DFT results

| Formula | Case | Theory | Lattice parameter along the a axis [Å] | Unit-cell parameter b [Å] | Thickness between the outermost atoms [Å] | Doped-site bond distance d_avg, averaged over the 6 nearest neighbours [Å] | per-atom area change ΔA/A0 [%] |
|---|---|---|---|---|---|---|---|
| Sb4SSeTe4 | Zn substituting for Sb (site 4 of 4) in a sheet, 1 in 8 | PBEsol | 4.103 | 7.088 | 7.233 | 2.957 | -1.631 |